Calculated properties

| compound | symmetry | case | functional | remark | result |
|---|---|---|---|---|---|
| B19 WIr | - | (001) top surface, current in that plane and perpendicular to [010], single crystal with fully diffuse surfaces | r²SCAN + a Boltzmann size-effect model | not checked against measurements; its bulk resistivity comes from a calculation that missed its lab check | resistivity at 295 K for a film thickness of 5 nm 17.7 μΩ·cm; resistivity at 295 K for a film thickness of 10 nm 15.0 μΩ·cm; resistivity at 295 K for a film thickness of 20 nm 13.4 μΩ·cm |
| ordered Mg0.5Cd0.5Ag | #225 | averaged over orientations, single crystal with fully diffuse surfaces | PBEsol + a Boltzmann size-effect model | not checked against measurements; its bulk resistivity comes from a calculation that missed its lab check | resistivity at 295 K for a film thickness of 5 nm 12.6 μΩ·cm; resistivity at 295 K for a film thickness of 10 nm 8.77 μΩ·cm; resistivity at 295 K for a film thickness of 20 nm 6.63 μΩ·cm; resistivity at 295 K for a film thickness of 50 nm 5.26 μΩ·cm |
| LiIrGa2 | #225 | averaged over orientations, single crystal with fully diffuse surfaces | r²SCAN + a Boltzmann size-effect model | not checked against measurements; its bulk resistivity comes from a calculation that missed its lab check | resistivity at 295 K for a film thickness of 5 nm 25.8 μΩ·cm; resistivity at 295 K for a film thickness of 10 nm 21.5 μΩ·cm; resistivity at 295 K for a film thickness of 20 nm 19.4 μΩ·cm; resistivity at 295 K for a film thickness of 50 nm 18.2 μΩ·cm |
| AlB2-type NbB2 | #191 | (10-11) top surface, current in that plane and perpendicular to [-12-10], single crystal with fully diffuse surfaces | r²SCAN + a Boltzmann size-effect model | not checked against measurements; its bulk resistivity comes from a calculation that missed its lab check | resistivity at 295 K for a film thickness of 5 nm 15.1 μΩ·cm; resistivity at 295 K for a film thickness of 10 nm 12.4 μΩ·cm; resistivity at 295 K for a film thickness of 20 nm 11.0 μΩ·cm |
| fluorite-type AuGa2 | - | (111) top surface, current along [10-1], single crystal with fully diffuse surfaces | r²SCAN + a Boltzmann size-effect model | not checked against measurements; its bulk resistivity comes from a calculation that missed its lab check | resistivity at 295 K for a film thickness of 5 nm 22.1 μΩ·cm; resistivity at 295 K for a film thickness of 10 nm 16.1 μΩ·cm; resistivity at 295 K for a film thickness of 20 nm 13.0 μΩ·cm |
| beta-ZrSi | Cmcm | averaged over orientations, single crystal with fully diffuse surfaces | r²SCAN + SOC + a Boltzmann size-effect model | not checked against measurements; its bulk resistivity comes from a calculation that missed its lab check | resistivity at 295 K for a film thickness of 5 nm 36.0 μΩ·cm; resistivity at 295 K for a film thickness of 10 nm 25.4 μΩ·cm; resistivity at 295 K for a film thickness of 20 nm 19.5 μΩ·cm; resistivity at 295 K for a film thickness of 50 nm 15.7 μΩ·cm |
| ZrNiAl-type HfRuP | - | (10-10) top surface, current along [0001], single crystal with fully diffuse surfaces | PBEsol + a Boltzmann size-effect model | not checked against measurements; its bulk resistivity comes from a calculation that missed its lab check; the lattice has imaginary phonons at 295 K in one or more functionals; the mean free path is too short for Boltzmann transport to be reliable | resistivity at 295 K for a film thickness of 5 nm 80.8 μΩ·cm; resistivity at 295 K for a film thickness of 10 nm 79.2 μΩ·cm; resistivity at 295 K for a film thickness of 20 nm 78.4 μΩ·cm |
| Ti2PbC MAX phase | - | (10-10) top surface, current in that plane and perpendicular to [-12-10], single crystal with fully diffuse surfaces | r²SCAN + a Boltzmann size-effect model | not checked against measurements; its bulk resistivity comes from a calculation that missed its lab check | resistivity at 295 K for a film thickness of 5 nm 86.6 μΩ·cm; resistivity at 295 K for a film thickness of 10 nm 72.8 μΩ·cm; resistivity at 295 K for a film thickness of 20 nm 64.9 μΩ·cm |